Computed values

1. CH2C(C)NCCHN/CoSi2(110) with mixed Co/Si termination: rev-vdW-DF2 (remark: this method missed its lab check) reaction energy to form it from the gases CH4, NH3 and H2 7.53 eV
2. hexagonal gallium nitride, Li-Li pair (Li_i–Li_Ga), charge +1, spin 1, about Cs symmetry, nucleus: Ga with 4 N at 1.93 to 1.94 Å, 1.94 Å from the atom with the most spin: HSE06 (remark: the isotropic part lacks core polarization) ⁶⁹Ga A-tensor eigenvalue of least magnitude -44.7 MHz, ⁶⁹Ga principal hyperfine coupling constant (second largest in magnitude) -46.4 MHz, largest-magnitude principal value of the ⁶⁹Ga hyperfine tensor -47.5 MHz
3. rock salt magnesium oxide, C substituting for O, M_tot = 2 μ_B at q = 0, M_tot = 1 μ_B at q = -1: HISS ΔQ (0/-1) 1.41 amu^½ Å, peak atomic displacement for the 0/-1 charge-state pair 0.10 Å
4. reaction of adsorbed TiF4 with adsorbed SiH3 to adsorbed TiF3 and adsorbed SiH3F on Si/Ti-terminated C54-TiSi2(131) (axes a < b < c): r²SCAN+rVV10//rev-vdW-DF2 (remark: this method puts whole depositions too far uphill) reaction energy relative to isolated adsorbed species, without coadsorbate interactions 0.23 eV
5. a-Si2N2O slab carrying 1.7 NH2, 3.4 OH and 3.4 NH per nm² of surface, etch step (*N)(*O)2Si(NH2) + HF(g) → (*O)2SiF(NH2) + *NH (HF breaking the Si-N back bond), central Si with r(Si–O) = 1.63, 1.64 Å and r(Si–N) = 1.71, 1.72 Å before reaction, scissile bond 1.72 Å, A_cell = 1.18 nm²: r²SCAN+rVV10 (remark: its edge-sharing tetrahedra may be unusually reactive; one patch of a glass that a learned potential made; one site of one small amorphous model; the surface is metastable, as it has a lower form) change in the slab's outward dipole per simulation cell from the unreacted surface to the products before desorption 0.07 e Å
6. acid hydrolysis of the Si-O bond in the silicon oxynitride cluster model Si(OH)3-OSi(NH2)3 by aqueous H3O⁺, 1 M etchant, 3 more waters treated explicitly, associative channel: ωB97M-V/SMD//B3LYP-D4 (remark: this method missed its lab check; the change with temperature is unreliable) maximum Gibbs energy rise from the reactants or any minimum to a later transition state at 80 °C 91.8 kJ mol⁻¹, log10 of the reaction rate per bond in 1/s from the Eyring equation at 80 °C with 1 M etchant -0.7, maximum Gibbs energy rise from the reactants or any minimum to a later transition state at 160 °C 96.1 kJ mol⁻¹, log10 of the reaction rate per bond in 1/s from the Eyring equation at 160 °C with 1 M etchant 1.4
7. non-crystalline Ga-Zn oxide of metal composition Ga:Zn = 1:1, O atom (of a hydroxyl; neighbours Zn at 1.89 Å (which has 2 O), Zn at 1.97 Å (4 O); H at 0.984 Å; 0.98 Å from the defect) at interstitial H (charge -1; as a hydroxyl; nearest metals Zn at 2.3 Å, Zn at 2.4 Å, Ga at 2.6 Å, Zn at 2.9 Å and Ga at 2.9 Å): r2SCAN (remark: such values missed their lab check; a learned potential made the glass; metals trap two of the electrons; includes a lasting rearrangement of the glass) ¹⁷O quadrupolar coupling constant C_Q -4.65 MHz, asymmetry parameter η of the electric field gradient tensor 0.28
8. Hf(OEt)4 adsorbed on hydroxylated anatase TiO2(001), with 4.7 terminal OH per nm², coverage 0.39 per nm², intact: HSE06-D3//r²SCAN+rVV10 (remark: not checked against measurements; the real surface's reconstruction is left out; counts from the monomer, though the vapour can be largely dimers) E_slab+ads − E_slab − E_ads,free -2.81 eV
9. Be-doped Si (Fd-3m, 3.12 at.% substitutional Be, 1.5×10²¹ cm⁻³), neutral dopants arranged periodically, fixed undoped r2SCAN cell, without spin-orbit interaction: HSE06 on r²SCAN geometries (remark: not checked against measurements) free-hole-to-acceptor ratio p/N_A 2, computed intrinsic band gap of the host material 1.142 eV
10. aqueous [Sb(OH)4]⁻ + C6H8O7 ⇌ [Sb(C6H4O7)(H2O)2]⁻ + 2 H2O, ligand, in any protonation state: citrate: r²SCAN-D4/SMD//B3LYP-D4 with 12 explicit outer waters (remark: not checked against measurements, and ωB97M-V/SMD's mean absolute error on binding constants is 2.5 log units) log10 equilibrium constant (25 °C) 11.0
11. (0001) surface of α-quartz SiO2 at 9.7 F nm⁻², after substitution of 2.8 O nm⁻² by 2 F apiece, removal of one surface atom as SiF4(g), 1.44 nm² supercell: rev-vdW-DF2//r²SCAN+rVV10 (remark: not checked against measurements; an upper bound) ΔE_removal at the most favorable site found, with any ligands drawn from the surface 1.60 eV
12. HfSiO4 (hafnium silicate) [I41/amd], Ti-Al pair (Ti_Hf–Al_Si), charge +1, spin 1, about C1 symmetry, nucleus: Ti with 8 O at 1.94 to 2.35 Å, part of the defect, 4.49 Å from the atom with the most spin: DD-PBE0 on HSE06 geometries spin density integrated over the atom's Voronoi cell -0.036 electrons
13. vapor-phase ligand metathesis of TiH3Cl with BH3 giving TiH4 and BH2Cl: ωB97X-D3(BJ) entropy of reaction at 298 K and 1 bar -1.3 J/(mol K), zero-point energy difference (products minus reactants) -3.7 kJ mol⁻¹
14. H_Mo in MoSi2(10-11) (hexagonal, Si termination, site depth 4.6 Å), H in a side position in the vacancy, including vacancy formation: BEEF-vdW on rescaled rev-vdW-DF2 geometries (remark: the same calculation in rev-vdW-DF2 missed its lab check on pure metals) ΔE_sub for H replacing Mo, gas-phase ½ H2 and solid Mo references 3.78 eV
15. non-crystalline In-Zn oxide of metal composition In:Zn = 1:2, Zn atom (with a share of the trapped electrons; neighbours O at 1.98, 2.03 and 2.04 Å; nearest metal Zn at 2.35 Å; 2.24 Å from the defect) at interstitial H (charge -1; as a hydroxyl; nearest metals Zn at 2.2 Å, In at 2.5 Å, Zn at 2.5 Å, Zn at 2.6 Å and Zn at 2.7 Å): r2SCAN (remark: such values missed their lab check; a learned potential made the glass; it may ionize in a larger cell; metals trap two of the electrons, and in HSE06 such forms are almost never as stable as charge +1; includes a lasting rearrangement of the glass) electric quadrupole interaction constant C_Q(⁶⁷Zn) -12.0 MHz, asymmetry parameter η of the electric field gradient tensor 0.86
16. OH* on Al/Cu-terminated θ-CuAl2(101), supercell area of 1.41 nm²: RPBE//rev-vdW-DF2 (remark: not checked against measurements; the surface itself rearranges; at best metastable in rev-vdW-DF2; may be far too high, as forms that rebuild the surface were set aside) average formation energy per adsorbate with respect to H2O and H2 gases, 12.1 adsorbates/nm² -0.81 eV